First-principles data

Within DFT (PBEsol), rhombohedral ordered AlP0.8Sb0.2 (R3m, rhombohedral) is found to have a min. optical phonon freq. at Γ (imag. as negative) of 47.46 cm⁻¹, an average lattice thermal conductivity at 300 K of 25.65 W/m·K, a 300 K lattice thermal conductivity (LTC) transverse to the c axis of 34.02 W/m·K and an orientation-averaged phonon thermal conductivity at 300 K for isotopically pure material of 25.81 W/m·K.
orthorhombic ordered Cd0.4Hg0.6S0.6Se0.4 (Imm2, orthorhombic) (+2.4% equibiaxial strain in (001)) was studied in PET-OMat-S (machine-learned potential), where its min. optical phonon freq. at Γ (imag. as negative) equals 23.98 cm⁻¹.